formula, symmetry, case, functional, remark, result
clean Cu(111) surface, -, "reaction MoCl5 → MoCl4* + Cl* at a full inhibitor layer of acetic acid (bound by AcOH → C2H3O2* + ½ H2; 6.7 per nm²), less one molecule per cell,, 1.48 nm² cell", r2SCAN+rVV10, "the inhibitors move aside, over an unknown barrier", reacting Mo···Cl separation at the transition state 3.12 Å; reacting Cl···Cu separation at the transition state 2.44 Å
amorphous 2:1:1 indium-gallium-zinc oxide, -, "In atom (bonded to 6 O at 2.15 to 2.27 Å), defect-free, quenched sample 7", r2SCAN with semicore states, "such values missed their lab check, which had only other elements; a learned potential made the glass", ¹¹⁵In C_Q -144 MHz
amorphous Ta2O5 with 4.7 OH per nm², -, "reaction [C4H9O3P]H* + Hf(NMe2)4 → [C4H9O3P]Hf(NMe2)3* + HNMe2 (Hf(NMe2)4 = tetrakis(dimethylamido)hafnium) at a full inhibitor layer of butylphosphonic acid (bound by BuPO3H2 + OH* → PC4H10O3* + H2O; 4.7 per nm²), 1.27 nm² cell, gas at 10 Pa", transition-state theory on ωB97M-V//r2SCAN+rVV10, not checked against measurements; an unconfirmed saddle; one patch of a glass that a learned potential made; the slab has a lower form; with estimated vibrations, "Arrhenius activation energy for reaction from the adsorbed state (250 °C) 0.94 eV; log10 of the first-order rate constant for reaction of the adsorbed species, in s⁻¹, at 250 °C 1.8; log10 of the reverse rate constant in s⁻¹ at 250 °C 10.7; log10 γ (γ = reaction probability per collision) at 250 °C -10.4"
silicon, Fd-3m, "recoil event initiated on the silicon sublattice, bonded to 4 Si, 144-atom cell at 0 K, kicked along [-1 -0.48 0.9], 16° from pointing at a bonded neighbour, on a line that passes 0.7 Å from the Si atom 2.3 Å ahead, one trajectory after a recoil of 14.3 eV", r2SCAN molecular dynamics, -, kinetic energy of the primary knock-on atom at 3.43 fs 13.28 eV; kinetic energy of the primary knock-on atom at 5.83 fs 10.98 eV; kinetic energy of the primary knock-on atom at 8.54 fs 6.98 eV; kinetic energy of the primary knock-on atom at 12.15 fs 2.73 eV; kinetic energy of the primary knock-on atom at 17.54 fs 1.82 eV; kinetic energy of the primary knock-on atom at 25.16 fs 1.68 eV